Formula & Space group & Functional & Result \\
\hline
YSc3Ge4 & Cm & DFT (r2SCAN) & mean separation ⟨d⟩ between scandium and its 7 closest neighbors 2.904 Å; mean separation ⟨d⟩ between yttrium and its 7 closest neighbors 2.927 Å \\
triclinic Gd1 O12 Sc5 Te1 & P1 & DFT-PBEsol & mean separation ⟨d⟩ between scandium and its 7 closest neighbors 2.216 Å \\